Computed values

| compound | space group | system | theory | remark | κph (T = 300 K, n_def = 1 × 10¹⁷ cm⁻³) [W m⁻¹ K⁻¹] | phononic thermal conductivity at 300 K with 1 × 10¹⁸ defects per cubic centimeter [W m⁻¹ K⁻¹] | phonon thermal conductivity at 300 K and a defect density of 1 × 10¹⁹ cm⁻³ [W m⁻¹ K⁻¹] | lattice contribution to the thermal conductivity at 300 K with 1 × 10²⁰ defects per cm³ [W m⁻¹ K⁻¹] |
|---|---|---|---|---|---|---|---|---|
| 3C-SiC | F-43m | Ca on C's site, charge +3, 1 unpaired electron, Ca relaxed off the site, no free-carrier scattering | r2SCAN + T-matrix and Boltzmann transport | this method missed its lab check on dopants that give free carriers; the defect's scattering is probably a little low; leaves out scattering by the defect's spin or reorientation; may not be converged in the phonon mesh | 502 | 480 | 371 | 182 |